First-principles data

Calculations on cubic EuTiO3 with HSEsol (remark: of the electrons alone, at long wavelengths) yield an index of refraction of 2.74 and a birefringence of 0.000.